First-principles data

According to vdW-DF-cx, a (001) surface slab of IrSbAs (roughly 9 angstroms thick, using the ordered phase's crystallographic axes, outermost arsenic atoms replaced by bismuth) has a work function of 4.39 eV.
At the hybrid DFT (HSE06) level, a (010) surface slab of Mg₅Rh₆Bi (slab thickness ca. 13 Å, Miller indices {110} in the underlying cubic lattice, Zn substitution at the outermost Mg positions) shows a work function of 4.62 eV.
According to DFT (PBEsol), the (001) facet of YNi₄As₂ (P4₂/mnm) (thickness t = 3.7 Å) has a work function of 4.25 eV.
According to HISS, the (100) facet of HfCo₄As₂ (P4₂/mnm) (thickness t = 10.4 Å) (remark: doubtful) has a work function of 4.65 eV.
According to WC, the (10-10) facet of Sc₃PdAl₃Si₂ (P-62m) (thickness t = 17.1 Å) has a work function of 2.94 eV.
At the DFT (r2SCAN) level, the (101) surface of L10 AuCu (P4/mmm) (19.9 Å film) shows a work function of 4.98 eV.
According to DFT (r2SCAN), a (100) film of YbCuSb2 (about 13 Å thick, with Y for the outermost Yb) has a work function of 4.10 eV.
At the DFT (r2SCAN) level, the (110) surface of CuGeNO (Pmc21) (8.4 Å film) shows a work function of 5.46 eV.
At the MS1 level, the (110) surface of ZrCu2Zn (Fm-3m) (10.8 Å film) shows a work function of 3.91 eV.
According to DFT (r2SCAN), the (11-20) facet of Ta₄AuSiC₂ (P-6m2) (thickness t = 6.3 Å) has a work function of 3.94 eV.
According to rVV10+SOC, the (001) facet of NbAu₂ (I4/mmm) (thickness t = 12.1 Å) has a work function of 4.73 eV.
At the DFT (r2SCAN) level, the (100) facet of Au₂CuIn (I4/mmm) (thickness t = 4.2 Å) (remark: doubtful) shows a work function of 4.37 eV.
At the DFT (LDA) level, the (110) facet of Ir₄PtAl₅ (P4/mmm) (thickness t = 4.1 Å) shows a work function of 5.16 eV.
According to hybrid DFT (HSE06), the (001) facet of Ru₂Si (C2/m) (thickness t = 21.7 Å) has a work function of 4.42 eV.
According to DFT (r2SCAN), the (100) facet of Ti₆CoCu (I4/mmm) (thickness t = 10.5 Å) has a work function of 3.92 eV.
According to DFT (r2SCAN), the (100) facet of Pd₃Se₂ (Cmcm) (thickness t = 5.4 Å) has a work function of 4.93 eV.
According to MS0, the (110) facet of Sr₃Zn₃Ga (P-1) (thickness t = 8.4 Å) has a work function of 2.42 eV.
According to WC, the (110) surface of NbRhAu (I4mm) (11.9 Å film) has a work function of 5.02 eV.
At the hybrid DFT (HSE06) level, the (110) surface of Rh4Al (I4/m) (16.9 Å film) shows a work function of 4.64 eV.
At the hybrid DFT (HSE06) level, the (110) facet of L21 Zr₂TiAl (thickness t = 7.2 Å) shows a work function of 4.01 eV.
According to DFT (r2SCAN), the (010) surface of Ba2Sr2Ca3 (P-1) (17.0 Å film) has a work function of 2.66 eV.
According to DFT (r2SCAN), the (100) surface of TiNiGeSi (Pmn21) (3.8 Å film) has a work function of 4.63 eV.
At the hybrid DFT (HSE06) level, the (110) facet of MnCu₃Al₄ (P4/mmm) (thickness t = 8.2 Å) shows a work function of 4.46 eV.
At the DFT (LDA) level, a (10-10) surface slab of YbAuSb (roughly 8 Å in thickness, outermost Au sites occupied by Ag) shows a work function of 4.45 eV.
At the r2SCAN+SOC level, the (100) surface of TiMo8 (C2/m) (12.0 Å film) shows a work function of 3.95 eV.
At the mBEEF level, the (0001) surface of Rh2Pd3 (R-3m) (11.1 Å film) shows a work function of 5.21 eV.
According to r2SCAN+rVV10, the (001) facet of Ti₃Ga₂N (P4₁32) (thickness t = 5.1 Å) has a work function of 3.74 eV.
At the mBEEF level, the (110) facet of RuPtNi₂ (P4/mmm) (thickness t = 11.2 Å) shows a work function of 5.15 eV.
At the DFT (PBEsol) level, the (11-20) surface of La2GaAl2Ge (P-6m2) (4.3 Å film) shows a work function of 3.64 eV.
According to DFT (r2SCAN), the (010) facet of Co₅CuAl₆ (Cmmm) (thickness t = 12.1 Å) (remark: doubtful) has a work function of 4.73 eV.
According to hybrid DFT (HSE06), the (001) facet of GdRu₂B₂ (Fddd) (thickness t = 7.3 Å) has a work function of 3.48 eV.
At the HSE12 level, a (100) surface slab of FeRh₂Ge (roughly 8 angstroms thick, using the ordered phase's crystallographic axes, outermost iron atoms replaced by manganese) shows a work function of 4.39 eV.